Calculated properties

At the PET-MAD (a learned potential, unrelaxed) level, Sn for Si in plane 1 (site 1, with 1 Ni and 3 Si as neighbours) at a contact of amorphous Ni0.50Si0.50 on Si, sample 4 shows a segregation energy from the bulk of -0.0665 eV.

At the LDA (SIESTA, on a learned potential's structure, single-ζ) level, a (10-12) ruthenium grain boundary decorated with sulfur in interstice 1 and carbon in interstice 3 shows a specific resistance of 0.8424 fΩ m².

According to PET-MAD (a learned potential), a Σ13(510) grain boundary in Mo (second structure) with S at interstitial site 1 has a segregation energy per defect of -3.09 eV, a boundary energy of 1.06 J/m² and an excess volume of 0.334 Å.

At the PET-MAD (a learned potential) level, O hopping along Si²⁺-NH(for O)-Si²⁺ at a Si(001)/SiO2 interface, model A (across 10: Si-O-Si 139°) at +2.5% strain shows a formation energy relative to the atom in crystalline Si of 2.56 eV and a migration barrier of 0.0571 eV.

At the kinetic Monte Carlo on BEEF-vdW (VASP) level, oxygen on Pt(111), after 30 L of O2 at 700 K shows an oxygen coverage of 0.003 ML.

At the HSE06 (VASP, free layers: 2, layers: 4) level, oxygen on the (111) face of aluminum with a layer of rhenium just beneath the top atomic layer shows a O adsorption energy at 1/4 ML of -4.10 eV, a O adsorption energy from 1/4 to 1/2 ML of -4.21 eV, a O adsorption energy from 1/2 to 1 ML of -5.23 eV and a change in work function at 1/4 ML of 0.69 eV.

According to r²SCAN, Se for Si in the film (site 15, with 5 Ti and 2 Ge as neighbours) at a contact of amorphous Ti0.50(Si,Ge)0.50 on Si0.5Ge0.5, wide sample 9 (remark: the film changed) has a volume added by the dopant of 4.78 Å³, an energy left once the dopant is taken out of -0.18 eV and a volume change left once the dopant is taken out, in size of 8.5 Å³.

According to PET-MAD (a learned potential), a vacancy-containing (11-24) grain boundary in ruthenium (expanded site and compressed site both vacant) has a segregation energy per defect of -1.65 eV, a boundary energy of 2.30 J/m² and an excess volume of 0.353 Å.

At the r2SCAN (VASP, unrelaxed) level, silicon contacted by amorphous Ti0.50Si0.50 (sample 6) with As in place of Si at site 1 of plane 4 (4 neighboring Si atoms) shows a segregation energy from the bulk of -0.269 eV and a shift of the electron barrier of -0.643 eV.

At the r2SCAN (CP2K, relaxed) level, the S hop along Si2+–O–Si4+ (Si(001)/SiO2 interface, model A, crossing 15, θ(Si–O–Si) = 142°) shows an energy change in the hop of 0.409 eV and a migration barrier of 0.911 eV.

According to kinetic Monte Carlo on the mean of r2SCAN and BEEF-vdW, oxygen on the (110) face of tungsten after a 3-langmuir dose of O2 at 350 K has an oxygen coverage of 0.30 ML.

According to a tunnelling model on HSE06+SOC, germanium contacted by amorphous Ti0.50Ge0.50 (sample 1) with P in place of Ge at site 2 of plane 2 (4 neighboring Ge atoms) has a log10 of the contact resistivity in Ω cm² of -9.36.

According to r2SCAN (our DFT code), O* on the Pt(111)-supported Mo monolayer has a O adsorption energy at 1/4 ML of -4.36 eV, a O adsorption energy from 1/4 to 1/2 ML of -4.43 eV, a O adsorption energy from 1/2 to 1 ML of -4.02 eV, a change in work function at 1/4 ML of -0.19 eV and a upright O vibration at 1/4 ML of 514 cm⁻¹.

According to OrbMol (a learned potential, on PBE0 structures), the formation of H3Si–AlBr–PH2 from AlBr and H3Si–PH2 by insertion has a binding energy of the complex of 19.24 kJ/mol, an insertion barrier of 157.51 kJ/mol and a reaction energy of -83.34 kJ/mol.

According to PET-MAD (a learned potential), Ir Σ11(113) GB + O (interstitial, site 1) has a segregation energy per defect of -1.38 eV, a boundary energy of -1.34 J/m² and an excess volume of 0.894 Å.

According to PET-MAD (a learned potential), a Σ5(310) molybdenum grain boundary with carbon segregated to both interstitial site 1 and the compressed substitutional site, and oxygen to interstitial site 2 has a segregation energy per defect of -1.82 eV and an excess volume of 1.48 Å.